aluminum tantalate in P4̄m2
functional: BLYP
calculated direct band gap: 3.023 eV

SnGeSi₁₄ in P4̄2m, under biaxial strain of -0.8% in the (001) plane
functional: DFT (PBE)
calculated direct band gap: 0.276 eV

geikielite (MgTiO3) in R-3, -2% uniaxial strain along [11-20]
functional: DFT (PBE)
calculated direct band gap: 3.584 eV
observed: unstrained MgTiO3 (geikielite, R-3): band gap = 3.7 eV

zincblende SiGe in F4̄3m
functional: HSE06 hybrid DFT
calculated direct band gap: 2.508 eV